Calculated properties

- LaIrP in No. 109: r2SCAN meta-GGA incompressibility 138 GPa
- C12H14MnN4O14 in No. 2: HSE06 hybrid DFT largest magnitude of the magnetisation integrated over one Mn-centred atomic sphere 4.18 μ_B
- Au2SnSb in No. 47: r2SCAN meta-GGA electric field gradient Vzz at Sn 1.67 ×10²¹ V/m², Sn quadrupolar asymmetry parameter ηQ 0.38, electric field gradient Vzz at Sb 3.26 ×10²¹ V/m², Sb quadrupolar asymmetry parameter ηQ 0.37, Sb quadrupolar coupling constant CQ (absolute value) 42.8 MHz, maximum antimony nuclear quadrupole resonance (NQR) frequency 12.5 MHz
- Tl2MnTe3O12 in No. 166: r2SCAN meta-GGA electric field gradient Vzz at Tl 0.60 ×10²¹ V/m², Tl quadrupolar asymmetry parameter ηQ 0.00, electric field gradient Vzz at Mn 1.48 ×10²¹ V/m², Mn quadrupolar asymmetry parameter ηQ 0.00, Mn quadrupolar coupling constant CQ (absolute value) 11.8 MHz, maximum manganese nuclear quadrupole resonance (NQR) frequency 3.55 MHz
- NaHgAuS2 in No. 49: r2SCAN+rVV10 energy above the convex hull 51 meV atom⁻¹, cohesive energy of the solid 2.86 eV/atom, crystal density 6.91 g cm⁻³, E_form (SOC) -0.489 eV/atom
- Mn5Co6Si in No. 71: r2SCAN meta-GGA ⟨V_Bader⟩(Mn) 10.3 Å^3, ⟨V_Bader⟩(Co) 12.0 Å^3, ⟨V_Bader⟩(Si) 11.9 Å^3
- CrNi3Rh4 in Pmma: r2SCAN meta-GGA volume 13 Å³/atom
- BaBi3Fe3TiO12 in No. 146: r2SCAN+U conduction-band effective mass parallel to the ab plane 9.0 m0
- Sc2VRu3 in Cmmm: r2SCAN meta-GGA real part of the dielectric function at 633 nm 4.8, dielectric loss factor ε″ at 633 nm wavelength 40
- V2WRh9 in No. 123: r2SCAN meta-GGA σ_abs/V for a small spherical nanoparticle in water at λ = 400–700 nm 5.8 μm²/μm³, σ_abs/V for a small spherical nanoparticle in water at λ = 700–1350 nm 2.0 μm²/μm³
- BaPd2Ga2 in No. 15: r2SCAN meta-GGA Ga 4p electron count per atom (filled states) 2.3, DOS-weighted average of E − EF over occupied Ga 4p states -2.62 eV
- TcI4 in No. 13: r2SCAN+rVV10 electron DOS mass mde 2.6 m0, effective conduction band density of states (300 K) 1e+20 cm⁻³, energy offset of the next same-spin conduction band 0.07 eV, valence-band hole effective mass 3.0 m0, m*_DOS,h 4.4 m0, valence band effective density of states Nv at 300 K 2.3e+20 cm⁻³
- La2CuGa in No. 59: r2SCAN meta-GGA incompressibility 43 GPa
- Ba3Cr2ZrO9 in No. 5: r2SCAN+U Zr quadrupolar coupling constant CQ (absolute value) 8.26 MHz, maximum zirconium nuclear quadrupole resonance (NQR) frequency 2.42 MHz
- RhPdGa2 in No. 123: r2SCAN meta-GGA unscreened Drude plasma frequency ħω_p 6.46 eV, minimum unscreened plasma energy over polarizations 5.37 eV, lowest bulk plasmon energy 17.52 eV, percentage of solar radiation absorbed by an opaque slab 41 %, VLT (10 nm film) 35 %, bandwidth of hyperbolic dispersion 0.00 eV
- EuAgP in No. 194: r2SCAN meta-GGA DOS-weighted average of E − EF over occupied P 3p states -3.31 eV